First-principles data

crystal & space group & case & theory & remark & result \\
\hline
the reaction CO2* → CO* + O* on Si-terminated tetragonal MoSi2(112) precovered with 7.3 O per nm² & - & 1.24 nm² cell & harmonic transition-state theory on optB88-vdW//rev-vdW-DF2 & the same calculation in rev-vdW-DF2 missed its lab check on clean surfaces' barriers; the layer has a lower arrangement that the search missed; the surface itself rearranges; counts from the reactant's rearranged layer; the top may be too high, as its layer is in a higher form than the reactant's; may include a further rebuilding of the surface; any barrier to entering the layer is left out; only an estimate, as no saddle converged & log10(reaction probability per collision from the gas) at 300 °C, site blocking by the layer ignored -3.8 \\
TS of the protolysis W(CH3O)Cl5(g) + CH3OH(g) → W(CH3O)2Cl4(g) + HCl(g) & - & singlet PES & ωB97X-V & - & bond-forming H···Cl distance 1.70 Å; Mayer bond order of the incipient H···Cl bond 0.36 \\
diamond-cubic Ge & Fd-3m & N on Ge's site next to interstitial O, net spin 1 μB at charge 0 and 0 μB at charge -1 & DD-r²SCAN & such barriers missed their lab check, and real ones can be far lower & classical barrier for electron capture at charge state 0 (configuration-coordinate diagram) 0.02 eV \\
a-In–Ga–Zn–O with cation ratio In:Ga:Zn = 1:1:2 & - & O atom (bonded to 2 In, 1 Ga and 1 Zn; 3.38 Å from the defect) at interstitial H (charge +1; as a hydroxyl; nearest metals Ga at 2.4 Å, Zn at 2.5 Å, Ga at 2.7 Å, Zn at 2.8 Å and In at 2.9 Å) & r2SCAN & not checked against measurements; a learned potential made the glass; without the cell's charged background, about 0.2 eV higher per unit of positive charge; with the core hole its sign may differ & initial-state O 1s core-level shift (CLS) from the mean O binding energy in the defect-free film 0.38 eV; O 1s binding energy shift without final-state effects, relative to the same atom in the absence of the defect 0.32 eV \\
low quartz (SiO2) & - & complex formed by substitutional aluminum on the silicon site and an oxygen vacancy, net magnetization 0 μB (q = +1), 1 μB (q = 0), metastable geometry for q = 0 & HISS & one charge is never the lowest (negative U); from an extrapolated curve; such values missed their lab check & structural relaxation energy of the q = 0 state from the atomic positions of the q = +1 state 2.08 eV \\
single Mg adatom on the Mo(100) surface & - & - & r²SCAN+rVV10 & this method missed its lab check on metal adatoms; the slab's magnetism may be an artefact & E_ads (vs. isolated atom, negative = bound) -2.449 eV \\
Si-I & - & complex formed by a substitutional carbon dopant and a substitutional sulfur dopant, lowest-energy configuration for each charge state & r2SCAN & - & lowest of the three principal elastic dipole components, charge +1, Fermi level pinned to the VBM (positive = lattice dilation) -16.5 eV; elastic dipole P_mid (intermediate eigenvalue, positive for outward expansion of the crystal), charge +1, EF = VBM -16.5 eV; elastic dipole tensor, max. principal value (q = +1, EF at VBM, > 0 for expansion) 3.0 eV \\
the reaction Co(CH2CHCH2)(CO)3* → Co(CO)3* + CH2CHCH2* on Si-terminated CoSi2(111) precovered with 6.1 Co per nm² & - & 1.49 nm² cell & RPBE//rev-vdW-DF2 & the barrier may be far too high, as the path may not begin at the reactant's lowest pose; a lower path, on which other bonds change too, may exist; only an estimate, as no saddle converged; it binds differently on the clean surface; the clean surface's value is doubtful & TS energy shift, covered minus clean surface, gas-referenced -1.21 eV \\